Simulation summary

compound  system  theory  remark  solution energy (taking up corundum and giving off monoclinic HfO2) [eV per Al]
a free-standing (101) film of 6 cation layers cut from tetragonal (P42/nmc) HfO2  indexed on a 3.6 × 3.6 × 5.2 Å cell, with 2 H2O taken up on each face, doped with 2 Al for Hf and 1 O vacancy per 45 Å² cell, dopants in the outermost cation layer at the face with the lower vacuum level before doping  r2SCAN+rVV10  not checked against measurements; includes the doped film's leaving its phase  0.078